Calculated properties

am-InGaZnO₄, O atom (bonded to 2 Ga and 1 Zn; 2.96 Å from the defect) at an O vacancy holding one H (charge -1; as H on metal; the missing O was bonded to 1 Ga and 2 Zn; nearest metals Zn at 1.9 Å, Ga at 2.0 Å, Zn at 2.1 Å, Ga at 2.6 Å and Zn at 2.9 Å) by r²SCAN (remark: such values missed their lab check; a learned potential made the glass; metals trap two of the electrons, and in HSE06 such forms are almost never as stable as charge +1; includes a lasting rearrangement of the glass) => ¹⁷O quadrupolar coupling constant C_Q 4.97 MHz, electric-field-gradient (EFG) asymmetry η 0.34
amorphous indium gallium zinc oxide with an atomic ratio of In:Ga:Zn = 2:1:1, O atom (bonded to 3 In and 1 Zn at 1.93 to 2.34 Å), defect-free, quenched sample 2 by r2SCAN with semicore states (remark: such values missed their lab check; a learned potential made the glass) => ¹⁷O quadrupolar coupling constant C_Q -2.04 MHz
amorphous indium gallium zinc oxide with an atomic ratio of In:Ga:Zn = 10:1:1, O atom (bonded to 3 In and 1 Zn; 3.30 Å from the defect) at an O vacancy holding two H (charge +2; as one H on metal and a hydroxyl; the missing O was bonded to 4 In; nearest metals In at 2.1 Å, In at 2.2 Å, In at 2.3 Å, In at 2.3 Å and In at 3.4 Å) by r²SCAN (remark: such values missed their lab check; a learned potential made the glass) => ¹⁷O quadrupolar coupling constant C_Q 2.17 MHz, electric-field-gradient (EFG) asymmetry η 0.54
amorphous indium gallium zinc oxide with an atomic ratio of In:Ga:Zn = 2:1:3, O atom (bonded to 1 In and 2 Zn; to 1 In, 1 Ga and 2 Zn without the defect; 3.82 Å from the defect) at an O vacancy holding one H (charge -1; as H on metal; the missing O was bonded to 1 In, 1 Ga and 2 Zn; nearest metals In at 1.9 Å, Ga at 1.9 Å, Zn at 2.4 Å, Zn at 2.4 Å and Zn at 3.4 Å) by LAK on r2SCAN geometries (remark: such values missed their lab check; a learned potential made the glass; it may ionize in a larger cell; metals trap two of the electrons, and in HSE06 such forms are almost never as stable as charge +1) => ¹⁷O quadrupolar coupling constant C_Q 2.44 MHz
amorphous indium gallium zinc oxide with an atomic ratio of In:Ga:Zn = 1:1:2, O atom (bonded to 2 In and 1 Ga; to 3 In and 1 Ga without the defect; 3.40 Å from the defect) at an O vacancy (charge 0; the missing O was bonded to 3 In and 1 Zn; nearest metals In at 1.8 Å, Zn at 1.8 Å, In at 2.2 Å, In at 2.9 Å and Zn at 3.7 Å) by LAK on r2SCAN geometries (remark: such values missed their lab check; a learned potential made the glass) => ¹⁷O quadrupolar coupling constant C_Q 2.02 MHz
am-In₂O₃, O atom (bonded to 3 In; 3.45 Å from the defect) at an O vacancy (charge +2; the missing O was bonded to 4 In; nearest metals In at 2.5 Å, In at 2.6 Å, In at 2.6 Å, In at 2.8 Å and In at 3.3 Å) by LAK on r2SCAN geometries (remark: such values missed their lab check; a learned potential made the glass) => ¹⁷O quadrupolar coupling constant C_Q 3.04 MHz
amorphous indium gallium zinc oxide with an atomic ratio of In:Ga:Zn = 1:3:6, O atom (of a hydroxyl; neighbours Zn at 1.97 Å (which has 4 O), In at 2.14 Å (5 O); H at 0.970 Å; 0.97 Å from the defect) at interstitial H (charge +1; as a hydroxyl; nearest metals Zn at 2.5 Å, Zn at 2.5 Å, In at 2.7 Å, Ga at 2.9 Å and Zn at 3.0 Å) by HSE06 on r2SCAN geometries (remark: such values missed their lab check; a learned potential made the glass; the structure isn't a minimum in HSE06; the sign means little, as η is near 1) => ¹⁷O quadrupolar coupling constant C_Q 7.55 MHz, electric-field-gradient (EFG) asymmetry η 0.86
amorphous In-Ga-Zn oxide (In:Ga:Zn = 1:2:1), O atom (bonded to 1 Ga and 2 Zn; to 1 In, 1 Ga and 1 Zn without the defect; 3.86 Å from the defect) at interstitial H (charge -1; as a hydroxyl; nearest metals In at 2.5 Å, In at 2.6 Å, In at 2.6 Å, Ga at 2.9 Å and In at 3.0 Å) by HSE06 on r2SCAN geometries (remark: such values missed their lab check; a learned potential made the glass; it may ionize in a larger cell; metals trap two of the electrons, and in HSE06 such forms are almost never as stable as charge +1; includes a lasting rearrangement of the glass) => ¹⁷O quadrupolar coupling constant C_Q 5.73 MHz